DFT results

NH4Y(SO4)2·H2O [P2_1/c, monoclinic] was studied in r²SCAN+SOC, where its VB spin splitting equals 0.00 meV, its linear-in-k valence-band spin-splitting parameter equals 0.00 eV Å, its conduction-band spin splitting equals 0.00 meV and its spin-splitting coefficient α for conduction electrons equals 0.00 eV Å.

Within r²SCAN+U+rVV10, CuBe2Cl6 [C2/c, monoclinic] is found to have a Cu 3d orbital occupancy per atom of 9.4, a normalized first moment of the occupied Cu 3d projected density of states about the VBM of -3.29 eV, a Cl 3p orbital occupancy per atom of 5.4 and a normalized first moment of the occupied Cl 3p projected density of states about the VBM of -2.15 eV.

Within r2SCAN, LiSr2Pt4Si3 [P-4m2, tetragonal] is found to have a computed bandgap energy of 0.0 eV.

LiNpS2 [I4_1/amd, tetragonal] was studied in r2SCAN, where its electric field gradient Vzz at Li equals 0.037 ×10²¹ V/m², its ηQ(Li) equals 0.16, its unsigned quadrupole coupling constant (QCC) of Li equals 0.036 MHz, its highest-frequency Li NQR line equals 0.018 MHz, its electric field gradient Vzz at S equals 1.26 ×10²¹ V/m² and its ηQ(S) equals 0.47.

Within r2SCAN, Pd2Zn3Si [Fd-3m, cubic] is found to have a volume of 15 Å³ per atom.

ordered Ge0.25Si0.75O2 [P3_221, trigonal] was studied in r2SCAN, where its modulus of elasticity in shear equals 39.4 GPa, its Young's modulus of elasticity equals 89.9 GPa, its Poisson's ratio (μ) equals 0.14, its crystal density equals 3.07 g/cm3, its bulk modulus of elasticity equals 41.0 GPa and its universal anisotropy index A^U equals 0.69.

Within r²SCAN shifted to the HSE06 gap+SOC, Ba2(OH)2ICl [P3m1, trigonal] is found to have a real part of the refractive index at 589 nm with the electric field perpendicular to c of 1.77 and a refractive index along the c axis at 589 nm of 1.79.

Within r2SCAN, Ba2MgAl3Sn4 [P-4m2] is found to have an average interband ε₂ between 800 and 2500 nm of 17.

Within r2SCAN, EuPd(IO3)4 [P1] is found to have a plasma frequency of 0.33 eV, an rms band velocity at the Fermi level of 0.40 ×10⁵ m/s, a resistivity–mean free path product (ρλ) of 231 ×10⁻¹⁶ Ω m², a smallest principal plasma frequency of 0.15 eV, a plasma frequency along the direction where it is highest of 0.53 eV and a product of bulk resistivity and mean free path (ρ0λ) along the optimal axis of 106 ×10⁻¹⁶ Ω m².

Within r²SCAN+rVV10 shifted to the HSE06 gap, Sr6P3N [R-3, rhombohedral] is found to have a refractive index n (λ → ∞) of 2.46, a high-frequency dielectric constant of 6.03, a refractive index at 589 nm of 2.88, a Δn(λ → ∞) of 0.010, a birefringence at 589 nm of 0.048 and a lowest photon energy with direct absorption coefficient α_dir ≥ 1 μm⁻¹ of 1.93 eV.

CsRbMgF4 [I4mm, tetragonal] was studied in r2SCAN, where its in-plane electron effective mass m*ab equals 0.51 mₑ and its me* along c equals 0.50 mₑ.

KNaReH9 [Pnma, orthorhombic] was studied in r2SCAN, where its modulus of elasticity in shear equals 13.6 GPa, its Young's modulus of elasticity equals 34.2 GPa, its Poisson's ratio (μ) equals 0.26, its crystal density equals 3.45 g/cm3, its bulk modulus of elasticity equals 23.4 GPa and its universal anisotropy index A^U equals 0.08.